Calculated properties

| Crystal | Space group | Case | Method | ¹³C Fermi contact term a [MHz] | Anisotropic ¹³C HFC A_aniso (A∥ = A_iso + 2A_aniso) [MHz] | Spin density integrated over the atom's Voronoi cell [electrons] |
|---|---|---|---|---|---|---|
| diamond (carbon) | - | Tc_{C}, charge +1, spin 1, about Td symmetry, nucleus: C with 4 C at 1.53 to 1.55 Å, 4.39 Å from the atom with the most spin, mean of 12 alike | HSE06 | 0.24 | 0.22 | 0.000 |
| 4H-SiC | P63mc | C on Si's site next to Ga on Si's site, 4H polytype, charge 0, spin 1/2, on the hexagonal site of Si and the quasi-cubic site of Si, about Cs symmetry, nucleus: C with 1 C at 1.59 Å, 2 Si at 1.93 Å and 1 Ga at 2.20 Å, with the most spin | PBEsol on HSE06 geometries | 24.8 | 24.8 | 0.261 |